Compound & System & Theory & Remark & Result \\
\hline
bare anatase-phase TiO$_{2}$ (101) substrate & surface Ti atom (bonded to 3 O, and to N of the adsorbate; 0.9 Å above the adsorbate-free surface's top heavy atom) beside the adsorbed product of the step Hf(NMe2)3* → Hf(NMe2)2* + NMe2* (earlier: Hf(NMe2)4 dissociates at its bond to NMe2), at a coverage of 0.86/nm² & r2SCAN ΔSCF on r2SCAN+rVV10 geometries & its lab check passed, but had no case like this; its calibration, in a metal, may not carry over; the product may have lower forms; less sure, as electrons probably drifted into a level that the hole pulls down; less sure for a transition metal in a compound & Ti 2p3/2 core ionization energy (relative to the vacuum level of the surface with no adsorbate, calibrated using one experimental peak) 462.24 eV \\
clean C54-TiSi$_{2}$(001) & surface Ti atom (bonded to 6 Si, and to N, O and C of the adsorbate; level with the adsorbate-free surface's top heavy atom) beside reacted Co(CO)3(NO) (split into C3CoO3 (on Si and Ti), N (on Si and Ti) and O (on Si and Ti)), at a coverage of 0.64/nm² & RPBE ΔSCF on r2SCAN+rVV10 geometries & its lab check passed, but had no case like this; the thin slab distorts; the surface is metastable, as it has a lower form; its calibration, in a metal, may not carry over; other products may be lower & Ti 2p3/2 core-level binding energy (CLBE, Fermi-level reference, aligned to one measured peak) 454.07 eV \\
bare NiSi(010), in the setting Pnma, whose b is the shortest axis & Ti atom (bonded to 4 O, and to 2 Ni of the surface) of intact adsorbed Ti(OMe)4, coverage 0.89 per nm² & RPBE ΔSCF on r2SCAN+rVV10 geometries & its lab check passed, but had no case like this; the thin slab distorts; the surface is metastable, as it has a lower form; partly dissociated, with a bond stretched by over 18%; its calibration, in a metal, may not carry over; less sure for a transition metal in a compound & Ti 2p3/2 core-level binding energy (CLBE, Fermi-level reference, aligned to one measured peak) 455.40 eV \\
TiN(001)/m-ZrO$_{2}$(010)/TiN(001) (+5.5 O/nm²) & Ti atom (bonded to 5 N at 1.93 to 2.16 Å and 1 F at 2.45 Å; bonded to the added F; 2.2 Å into the electrode from the electrode's outer plane) at interstitial F (2.4 Å into the electrode from the electrode's outer plane) in a stack & r2SCAN ΔSCF & atoms' shifts narrowly missed their lab check; one small model of the interface; includes a wider rearrangement of the stack; atoms move off their sites & Ti 2p3/2 XPS peak position in binding energy (E$_{F}$ = 0, calibrated to one measured peak) 455.09 eV; Ti 2p binding energy shift with respect to the average peak position within the electrode without the defect 0.04 eV \\
monoclinic HfO2(010) between TiN(001) electrodes with 7.5 more O per nm² & Ti atom (bonded to 5 N at 2.00 to 2.17 Å; 2.2 Å from the defect's centre; 4.5 Å into the electrode from the electrode's outer plane) at an N vacancy (4.4 Å into the electrode from the electrode's outer plane) in a stack & r2SCAN ΔSCF & atoms' shifts narrowly missed their lab check; one small model of the interface & Ti 2p3/2 XPS peak position in binding energy (E$_{F}$ = 0, calibrated to one measured peak) 455.07 eV; Ti 2p binding energy shift with respect to the average peak position within the electrode without the defect -0.08 eV \\
amorphous Al2O3 between TiN(001) electrodes & Ti atom (bonded to 5 N at 2.03 to 2.14 Å and 1 O at 2.21 Å; bonded to the added O; 4.2 Å into the electrode from the electrode's outer plane) at O on N's site (4.2 Å into the electrode from the electrode's outer plane) in a stack & PBEsol ΔSCF on r2SCAN geometries & atoms' shifts narrowly missed their lab check; one small model of the interface; the stack has a lower, rebuilt form & Ti 2p3/2 XPS peak position in binding energy (E$_{F}$ = 0, calibrated to one measured peak) 455.53 eV; Ti 2p binding energy shift with respect to the average peak position within the electrode without the defect -0.07 eV; Ti 2p ΔBE (initial-state part, ref. mean BE inside the electrode without the defect) 0.02 eV; Ti 2p CLS, final-state part (ref. electrode interior mean, no defect) -0.09 eV \\
pristine titanium (0001) substrate & surface Ti atom (bonded to 9 Ti, and to 2 N of the adsorbate; 0.2 Å above the adsorbate-free surface's top heavy atom) beside the adsorbed product of the step N2H4 → NHNH2* + H* (N2H4 dissociates at a bond to H), at a coverage of 0.84/nm² & RPBE ΔSCF on r2SCAN+rVV10 geometries & its lab check passed, but had no case like this; the product may have lower forms & Ti 2p3/2 core-level binding energy (CLBE, Fermi-level reference, aligned to one measured peak) 453.84 eV; Ti 2p3/2 binding energy shift relative to the substrate peak 0.11 eV \\
bare (100) face of TiN & surface Ti atom (bonded to 5 N, and to N of the adsorbate; level with the adsorbate-free surface's top heavy atom; one of 4 alike) beside the adsorbed product of the step Sn(NMe2)4 → Sn(NMe2)3* + NMe2*, at a coverage of 0.86/nm² & r2SCAN ΔSCF on r2SCAN+rVV10 geometries & its lab check passed, but had no case like this; its calibration, in a metal, may not carry over; the product may have lower forms & Ti 2p3/2 core-level binding energy (CLBE, Fermi-level reference, aligned to one measured peak) 455.05 eV \\